| compound | space group | system | method | remark | result |
|---|---|---|---|---|---|
| c-Si | - | zinc–chromium complex (Zn(Si)–Cr(i)), net spin moment: 3 μB for charge +1, 4 μB for charge 0 | r²SCAN | such values missed their lab check | Franck–Condon energy EFC in final charge state +1, from the ground-state geometry of initial charge state 0 0.07 eV; Huang–Rhys factor in charge state +1, starting from the geometry of charge state 0 3.2; effective vibrational energy ħΩ of the charge +1 state along the +1/0 configuration coordinate 21 meV; Franck–Condon energy EFC in final charge state 0, from the ground-state geometry of initial charge state +1 0.07 eV; Huang–Rhys factor in charge state 0, starting from the geometry of charge state +1 3.1; effective vibrational energy ħΩ of the charge 0 state along the +1/0 configuration coordinate 22 meV |
| gas-phase dissociative ionization e⁻ + PH2(hmds) → PH(hmds) + H⁺ + 2 e⁻ | - | hmds: bis(trimethylsilyl)amido | PBE0-D3(BJ)//ωB97X-D3(BJ) | not checked against measurements | 0 K thermochemical threshold energy 16.67 eV |
| O vacancy near the HfO2-on-Si(001) interface after H addition to the defect | - | d = 1.1 Å from interface 1 (upper Si(001)/a-HfO2 interface) into amorphous HfO2 | HSE06 | one site in one model; not checked against measurements | binding energy of H relative to an interstitial H 6.9 Å into the amorphous HfO2, EF at the valence-band maximum of Si (positive = bound) 0.07 eV; Eb (>0 bound) vs. interstitial H at 6.9 Å in a-HfO2, EF at Si mid-gap 0.07 eV |
| amorphous mixed oxide of indium, gallium and zinc in the atomic proportions 2:1:1 | - | O atom (of a hydroxyl; neighbours Ga at 1.89 Å (which has 4 O), In at 2.22 Å (6 O); H at 0.966 Å; 0.97 Å from the defect) at interstitial H (charge +1; as a hydroxyl; nearest metals Ga at 2.5 Å, In at 2.7 Å, In at 3.0 Å, In at 3.3 Å and Zn at 3.5 Å), 1 eV line broadening, absolute energy scale set by the measured peak of ZnO | LAK with a full core hole on r2SCAN geometries | such values missed their lab check; a learned potential made the glass | oxygen K-edge XAS onset (0.25 Mb cross-section threshold) 533.63 eV; O K-edge absorption centroid position in the 528–548 eV window 539.35 eV; location of the 1st of 2 maxima in the O K-edge absorption cross-section 535.4 eV; E_peak (O K-edge XAS, 2nd of 2 peaks) 541.1 eV |
| MgO | Fm-3m | fluorine–vacancy complex (F(O)–V(Mg)), charge +1, spin 1, about Cs symmetry, nucleus: O with 6 Mg at 2.06 to 2.14 Å, 2.94 Å from the atom with the most spin, mean of 3 alike | HSE06 | HSE06, which gave the structure, may spread the hole too far | site-projected net spin of p character (PAW sphere) 0.026 electrons |
| Si3N4 | P31c | α-Si3N4-type structure, sheared in the [11-20] direction on (0001) planes, other five stress components relaxed | RPBE | the indices depend on the axes' setting, which may be turned 180° about c from the usual one | true stress in shear at 21% strain 25.8 GPa; true stress in shear at 24.5% strain 30.2 GPa; true stress in shear at 28% strain 34.4 GPa; true stress in shear at 31.5% strain 38.4 GPa; true stress in shear at 35% strain 40.6 GPa; true stress in shear at 35.9% strain 40.6 GPa |
| In_Hf near the a-HfO2/a-In3GaZn2O8 interface | - | at a depth of 2.1 Å in amorphous HfO2 from interface 2, 7-fold coordinated by O | HSE06 | one site in one model; involves a charge at which the stack's own anions bond to each other; this method missed its lab check | Hubbard U of the defect level, U_eff, with q = 0 as the middle charge state -0.96 eV |
| alpha-quartz SiO2 | P3_221 | fluorine–magnesium complex (F(O)–Mg(Si)), most stable configuration of each charge state | DD-r2SCAN | not checked against measurements | relaxation volume of the defect with charge 0 15.1 Å3 |
| oxygen vacancy located in the (110) 180° domain wall of tetragonal PbTiO3 | - | SrTiO3-clamped a and b axes, net charge +2 on the defect, crystal coordinates (0.5, 0.5, 0) in the non-polar parent cell, defect density on the wall 1 per 91 Å² | LDA on r2SCAN+rVV10 geometries | not checked against measurements; uncorrected for its images' field, which can attract the wall | defect–wall interaction energy, with attraction counted as positive 0.260 eV; absolute energy difference between the two domains 0.004 eV |
| amorphous Ga-Zn-O with Ga:Zn = 1:1 | - | O atom (bonded to 1 Ga and 2 Zn; 1.73 Å from the defect) at interstitial H (charge +1; as a hydroxyl; nearest metals Ga at 2.4 Å, Ga at 2.5 Å, Zn at 2.8 Å, Zn at 2.8 Å and Ga at 3.0 Å) | HSE06 on r2SCAN geometries | such values missed their lab check; a learned potential made the glass | oxygen-17 quadrupolar coupling C_Q 2.83 MHz |
| reaction ZrF4* + AlH3* → AlH3F* + ZrF3* on D0₂₃-structured ZrAl3(110) with Al termination | - | - | rev-vdW-DF2 | - | length of the breaking Zr-F bond in the transition state 2.68 Å; fluorine-aluminum distance in the activated complex (bond being formed) 2.23 Å; transition-state imaginary-mode wavenumber with immobile slab atoms, sign dropped 182 cm-1; q_Bader(ads) at the TS -2.29 e; ZPE correction to Ea,fwd -0.02 eV |
| amorphous Ga-Zn-O with Ga:Zn = 1:2 | - | Zn atom (with a share of the trapped electrons; neighbours O at 2.00, 2.13 and 2.19 Å; nearest metal Ga at 2.70 Å; 1.56 Å from the defect) at an O vacancy (charge 0; the missing O was bonded to 1 Ga and 2 Zn; nearest metals Zn at 1.6 Å, Zn at 1.6 Å, Ga at 1.6 Å, Zn at 3.3 Å and Zn at 3.4 Å) | LAK on r2SCAN geometries | such values missed their lab check; a learned potential made the glass | ⁶⁷Zn quadrupole coupling constant (C_Q) -23.1 MHz; asymmetry parameter η of the electric field gradient tensor 0.17 |
| cleavage of the Y–O bond by aqueous HF2⁻ in the Y(OH)F(H2O)-OY(OH)2(H2O) cluster model of Y2O3 | - | 1 M etchant, 3 more waters treated explicitly, bond from the metal to the incoming group forms first | LC-ωPBE-D3(BJ)/SMD//B3LYP-D4 | this method missed its lab check; the change with temperature is unreliable; the metal has fewer neighbors than in many solids, so may react far more easily than its film; the metal may hold too few waters; ωB97M-V's barriers on metals are below measured ones; forms with a further bridge, which can be much lower, were left out | common logarithm of the transition-state theory (TST) rate per bond per second in 1 molar etchant at 80 °C 5.9 |
| clean Al(111) | - | ordered monolayer of the thiol C6HF5S (R-SH → RS* + ½ H2, R = pentafluorophenyl), 2.9 molecules/nm², 1 per cell | BEEF-vdW on rev-vdW-DF2 geometries | this kind of calculation missed its lab check; such changes were mostly too negative; a thicker slab binds a little more weakly | change in work function after coating (Δφ) 0.73 eV |
| HfZrO4 | P2_1 | chromium interstitial, alloy with ordered site occupancies | r2SCAN with HSE06 band edges | a lower state may be missing | ZPL energy for hole capture by the +2 charge state 3.45 eV; E_rel (h⁺ capture at q = +2) 0.96 eV; average phonon energy ⟨ħω⟩ for hole trapping at a defect of charge +2 63 meV; Huang–Rhys factor (lower bound) for hole capture in the +2 charge state 15.2; classical hole capture barrier from the configuration coordinate diagram (initial charge +2) 1.60 eV; PL band width W(300 K) for hole capture by the +2 state 0.63 eV |
| monoclinic ZrO2 | - | carbon–hafnium complex (C(O)–Hf(Zr)), charge +1, spin 1/2, on the O site with 3 Zr at a mean 2.09 Å, about C1 symmetry, nucleus: O with 2 Zr at 2.06 to 2.11 Å and 1 Hf at 2.08 Å, 2.77 Å from the atom with the most spin | HSE06 | - | site-projected net spin of p character (PAW sphere) 0.018 electrons |